DFT results

We ran GW (G0W0 from PBEsol) on cadmoselite (cadmium selenide) (+2% uniaxial strain parallel to [11̄00]) and found that its calculated bandgap energy is 1.17 eV. Experimentally, unstrained CdSe (hexagonal, P63mc) has a band gap of 1.74 eV.
We ran r2SCAN on V₅W₃ in #65 (in the Ta₅W₃ lattice) and found that its dimensionless electron–phonon coupling λel-ph is 1.258 and its electron mean free path λ (300 K) is 1.933 nm.
When ordered Ti₀.₅Hf₀.₅SSe in #164 (at a pressure of 6 GPa) is calculated with HSE06+D3(BJ), the average volume per atom is 18.8 Å³ per atom.
We ran HSE06 on SrRu₂SiP in #107 and found that its average volume per atom is 17.8 Å³ per atom.